First-principles data

According to r2SCAN+rVV10, the band of the antisymmetric C-H stretch of CH3 bonded to Al (8 modes per cell) at the reacting site after the step O-SiMe3* + Al2Me6 → O-Al2Me5* + SiMe4 (earlier: SiMe3(NMe2) binds at O-H and loses NMe2 as HNMe2) on α-cristobalite SiO2(101) with 4.9 single silanols per nm² (1.6 nm² cell) (remark: not checked against measurements; the product may have lower forms) has an infrared intensity I⊥ (per cell, field perpendicular to the surface plane) of 38 km/mol.